Simulation summary

## bare TiN(100) vs. amorphous SiO$_2$ (4.1 OH nm⁻²), initial uptake of tricarbonyl(trimethylenemethane)ruthenium after the inhibitor thiophene (100 Pa; a layer with a one-molecule gap in each cell wherever it stays), gas-phase precursor at a pressure of 10 Pa
transition-state theory on r²SCAN+rVV10 (no better than guessing on published processes) results
remark: this method missed its lab check on sticking probabilities; first steps on ideal surfaces, not a film's selectivity; one patch of a glass that a learned potential made; the reference surface relaxed to a lower form; the slab has a lower form; this approach missed its lab check on selectivity
log10 of the uptake rate on TiN(100) over that on SiO2 (150 °C): 7.2